First-principles data

Task: estimate the r2SCAN+rVV10 and r2SCAN result for ordered Mg0.5Zn0.5Te in P-4m2.
Answer: strongest Raman line 55 cm-1, strongest Raman line percent of area 70, strongest Raman line efficiency 91 ×10⁻⁹ per cm per sr, total Raman efficiency 130 ×10⁻⁹ per cm per sr and mean electronic permittivity 6.26

Task: estimate the r²SCAN result for Ag2Mg2TeO6 in C2/m (300 K).
Answer: cubic forces at classical thermal displacements percent of harmonic 15, four phonon percent of heat carrying phonons scattering 15 and tunnelling percent of conductivity 2

Q: What does r2SCAN+rVV10 give for K2CuBr3 in Pnma?
A: The rms displacement at 298 K (Br, a) is 0.142 Å, the rms displacement at 298 K (Br, b) is 0.151 Å and the rms displacement at 298 K (Br, c) is 0.144 Å.

Q: What does r2SCAN + spin-orbit coupling give for free carriers (electrons) in La3BO3N2 in Pnma?
A: The highest power factor over relaxation time (300 K) is 3.5 ×10¹⁰ W/(m K² s), the highest power factor over relaxation time (600 K) is 10 ×10¹⁰ W/(m K² s) and the highest power factor over relaxation time (900 K) is 16 ×10¹⁰ W/(m K² s).

Task: estimate the r²SCAN result for cadmium hexacyanoruthenate(II) in P-31m.
Answer: electronic permittivity 3.64, ionic permittivity 3.15, refractive index 1.91, birefringence 0.139, reflectance below the gap 0.098 and electronic polarisability 25.9 Å³ per formula unit

Q: What does r²SCAN give for Ba3ZnRu2O9 in P63/mmc (at 300 K)?
A: The lattice thermal conductivity (a) is 3.0 W/(m K), the lattice thermal conductivity (b) is 3.0 W/(m K) and the lattice thermal conductivity (c) is 3.1 W/(m K).

Q: What does r²SCAN give for NaSr2IO6 in P21/c?
A: The rms displacement along one axis at 298 K (Na) is 0.091 Å, the rms displacement along one axis at 298 K (Sr) is 0.092 Å, the rms displacement along one axis at 298 K (I) is 0.063 Å and the rms displacement along one axis at 298 K (O) is 0.101 Å.

Task: estimate the r2SCAN+rVV10 result for Ag2(NH3)4SO4 in P-421c.
Answer: mean phonon frequency (Ag) 91 cm-1, mean phonon frequency (O) 480 cm-1, mean phonon frequency (N) 579 cm-1, mean phonon frequency (H) 1747 cm-1 and mean phonon frequency (S) 665 cm-1